crystal; symmetry; case; lab value; functional; remark; calculated electronic band gap [eV]
Na5BrCl4; R-3m; -; -; HSE06 hybrid DFT; -; 5.5
Bi2Mg4O9; P-3c1; -; -; r²SCAN+rVV10; -; 1.9
Ba(BrO3)2; Fdd2; -; -; HSE06 hybrid DFT; -; 6.4
MgTa48W16; R3m; no spin; -; r2SCAN meta-GGA; -; 0.0
Ti8O13; P-1; -; -; r2SCAN meta-GGA; -; 0.1
BiAsS3; Pnma; -; -; HSE06 hybrid DFT; -; 1.6
Ag2ZnGeTe4; I-4; -; -; G0W0 with spin-orbit coupling; -; 0.7
CoSc3O7; Amm2; -; -; HSE06 hybrid DFT; -; 1.1
TlSb15Br48; Cm; -; -; HSE06+D3; -; 2.9
ordered InSb0.75As0.25; P-43m; -; -; HSE06+D3; -; 0.4
SiSe2; P21/c; -; SiSe2 (phase not stated): band gap = 2.4 eV; HSE06 hybrid DFT; -; 2.9
ordered inverse spinel Zn2TiO4; -; -; Zn2TiO4 (cubic inverse spinel, Fd-3m): optical gap = 3.56 eV (direct Tauc plot, phase assigned within multiphase powder, diffuse reflectance Tauc plot); an optimally tuned hybrid with spin-orbit coupling; -; 4.6
Ti2BeSi2; P4/mbm; -; -; r2SCAN meta-GGA; -; 0.0
AuCdSb; F-43m; -; -; HSE06 hybrid DFT; -; 0.0
Nd2Si2O7; Fd-3m; -; -; r2SCAN meta-GGA; 4f levels left out; 5.2
HoTaO4; P2/c; -; -; an optimally tuned hybrid; 4f levels left out; 6.5
Sc16SnGe15O56; R-3m; -; -; HSE06 hybrid DFT; -; 5.5
Ba2VO4; P21/c; -; -; HSE06 hybrid DFT; -; 2.6
CaFe2O4-type CaGa2O4; -; -; -; r2SCAN meta-GGA; -; 4.1
Ca3VN3; Cmcm; start: HSE06; -; GW (G0W0@HSE06); -; 2.1
SrCaHf2O6; Imm2; -; -; DD-RSH-CAM with spin-orbit coupling; -; 7.1
K2BeSe2; Ibam; -; -; r2SCAN meta-GGA; -; 3.3
La6UO12; R-3; -; -; DD-r²SCANH with spin-orbit coupling; -; 4.4
ScInSe2; R-3m; -; -; HSE06 hybrid DFT; -; 0.5
AlAsO3; R-3; -; -; DD-RSH-CAM with spin-orbit coupling; -; 6.8
Al15C8SbS8; C2; -; -; r²SCANh; -; 0.5
ordered Mg0.75Zn0.25Se; P-43m; -; -; HSE06 hybrid DFT; -; 3.2
Ba2ZnAs2; Ibam; -; -; HSE06 hybrid DFT; -; 1.2
SrTe2; I4/mcm; -; -; HSE06 hybrid DFT; -; 0.9
clinopyroxene CaNiGe2O6; -; -; -; HSE06 hybrid DFT; -; 4.4
TiW2O8; C2/m; -; -; G0W0 with spin-orbit coupling; -; 4.0
Cu3TaTe2S2; Cmm2; -; -; HSE06 hybrid DFT; -; 1.9